DFT results

* an extra O atom in amorphous W4N, in one cell, at the most stable site, with nearby atoms W 2.08, W 2.09, W 2.14, W 2.14 Å away, without zero-point energy: PBEsol on rescaled r²SCAN geometries (remark: not checked against measurements; the glass itself settled at a site, which makes this unsure; a most stable site has a host atom moved to another place, and a lower one may have been missed; a learned potential made the glass) solution energy per atom at the most stable site relative to triplet O2 gas -3.08 eV
* an extra H atom in amorphous WN, in one cell, at the most stable site, with nearby atoms N 1.03, N 2.38, N 2.49 Å away, without zero-point energy: DFT-r2SCAN (remark: not checked against measurements; a learned potential made the glass) solution energy per atom at the energetically most favourable site, relative to H2(g) -0.38 eV
* an extra O atom in amorphous Ta50C25N25, in one cell, at the most stable site, with nearby atoms Ta 2.06, Ta 2.07, Ta 2.20, Ta 2.29 Å away, without zero-point energy: DFT-r2SCAN (remark: not checked against measurements; a learned potential made the glass) solution energy per atom at the most stable site relative to triplet O2 gas -3.89 eV
* one chlorine atom introduced into the amorphous Ta36Si14N50 structure, in one cell, at the most stable site, with nearby atoms Ta 2.62, Ta 2.82, Si 2.86, N 2.87, N 2.89, N 2.90, Ta 2.95, Ta 2.97, Ta 3.25 Å away, without zero-point energy: PBEsol on rescaled r²SCAN geometries (remark: not checked against measurements; a most stable site has a host atom moved to another place, and a lower one may have been missed; a learned potential made the glass) solution energy per atom at the energetically most favourable site, relative to Cl2(g) -0.94 eV
* one chlorine atom introduced into the amorphous Ta4N5 structure, average over simulation cells, zero-point energy not included: DFT-r2SCAN (remark: not checked against measurements; a most stable site has a host atom moved to another place, and a lower one may have been missed; the glass itself settled at a site, which makes this unsure; a learned potential made the glass) solution energy per atom at the energetically most favourable site, relative to Cl2(g) -0.72 eV
* one hydrogen atom introduced into the amorphous Pd80Si20 structure, one simulation cell, energetically preferred site, four Pd atoms at 1.78, 1.81, 1.85 and 1.87 Å, ZPE neglected: PBEsol on rescaled r²SCAN geometries (remark: the same calculation in r2SCAN missed its lab check on diffusion barriers; a learned potential made the glass) solution energy per atom at the energetically most favourable site, relative to H2(g) -0.33 eV
* one chlorine atom introduced into the amorphous Ru50Ta50 structure, average over simulation cells, zero-point energy not included: RPBE on rescaled r²SCAN geometries (remark: not checked against measurements; a site's energy may be too low, if the glass itself settled; a learned potential made the glass) solution energy per atom at the energetically most favourable site, relative to Cl2(g) 1.17 eV
* one hydrogen atom introduced into the amorphous Ti37Al27C36 structure, single cell, lowest-energy site, Ti neighbors at 1.83, 1.94 and 1.99 Å, no ZPE: PBEsol on rescaled r²SCAN geometries (remark: not checked against measurements; a learned potential made the glass) solution energy per atom at the energetically most favourable site, relative to H2(g) -0.71 eV